First-principles data

At the PET-OMAD-S (machine-learned potential) level, CrB4 (Immm, no. 71) (ε_biax = +0.8% in the (001) plane) shows a ΔE vs. the undeformed cell of 1.668 meV/atom and a mean in-plane stress (negative in compression) of 4.505 GPa.

At the PBEsol level, RbK3Zn2As2H2 (Pm) (-3.6% uniaxial strain along [001]) shows a ΔE vs. the undeformed cell of 2.186 meV/atom and a uniaxial normal stress (compression negative) of -0.742 GPa.

According to BEEF-vdW, MgZnO2 (P4/mmm, no. 123) (+3% uniaxial deformation along [110]) has a ΔE vs. the undeformed cell of 3.823 meV/atom and a uniaxial normal stress (compression negative) of 4.069 GPa.

According to GFN1-xTB (tight binding), zinc-blende BeSe (F-43m) (+3% shear strain between [001] and [110]) has a ΔE vs. the undeformed cell of 4.194 meV/atom and a σ_shear of 2.635 GPa.

According to PET-MAD-S 1.6 (machine-learned potential), Ga3BP4 (R3m, no. 160) (-2% uniaxial deformation along [0001]) has a ΔE vs. the undeformed cell of 4.560 meV/atom and a uniaxial normal stress (compression negative) of -4.047 GPa.

At the rVV10 level, LaFBr2 (P63/mmc, no. 194) (-0.75% uniaxial deformation along [11-20]) shows a ΔE vs. the undeformed cell of 0.333 meV/atom and a uniaxial normal stress (compression negative) of -0.528 GPa.

At the PBEsol level, BaSi2 (P4332) (+1% biaxial strain in the (111) plane) shows a ΔE vs. the undeformed cell of 1.954 meV/atom and a mean in-plane stress (negative in compression) of 1.287 GPa.

At the PET-OMAD-S (machine-learned potential) level, zinc-blende MgTe (ε_biax = -2% in the (111) plane) shows a ΔE vs. the undeformed cell of 4.608 meV/atom and a mean in-plane stress (negative in compression) of -1.147 GPa.